Calculated properties

compound; symmetry; system; method; remark; result; measured
hafnium disulfide; No. 29; -; r2SCAN; -; calculated band gap 1.49 eV; HfS2 (P-3m1): band gap 1.9 eV
FePtNi3; Cmcm; -; PET-OMat-S (machine-learned potential); without LO-TO splitting; highest zone-center phonon 260 cm-1; -
AlIn₆Sb₇; No. 160; -; SevenNet-0 (machine-learned potential); -; volume 35.6 Å³/atom; -
SnCo₂Hf; No. 131; -; PBEsol; -; formation energy -0.28 eV/atom; -
RuMnV₄; No. 123; -; r2SCAN; -; density of states within about 0.2 eV of the Fermi level 0.571 states/eV per atom; -
cadmium zirconate; No. 62; -; SOGGA; -; elastic Debye temperature 473.2 K; -
RhFe₇Mn₄Si₄; No. 215; -; MS-PBEl; -; "density of states within about 0.4 eV of the Fermi level 0.610 states/eV per atom; spin polarisation near the Fermi level 96.73 %; largest spin moment on one atom 2.699 μB"; -
Cr₂Sr₂O₅; No. 47; non-spin-polarized; r²SCAN-L; -; volume 12.2 Å³/atom; -
CuIrS₄; No. 65; -; LDA; -; density of states within about 0.2 eV of the Fermi level 0.828 states/eV per atom; -
Al₃Ag₄MgCa₂; No. 115; -; MACE-MPA-0 (machine-learned potential); -; "elastic constant C44 19.51 GPa; Poisson's ratio (Hill average) 0.372; longitudinal speed of sound in a polycrystal 3.976 km/s; transverse speed of sound in a polycrystal 1.797 km/s; elastic Debye temperature 216.4 K"; -
TiNbCo2Cu; Ama2; -; HISS; -; density of states within about 0.4 eV of the Fermi level 0.431 states/eV per atom; -
CdPb₃Se₄; No. 139; -; GFN1-xTB (tight binding); -; "elastic constant C44 13.85 GPa; Poisson's ratio (Hill average) 0.333; longitudinal speed of sound in a polycrystal 3.735 km/s; transverse speed of sound in a polycrystal 1.868 km/s; elastic Debye temperature 211.1 K"; -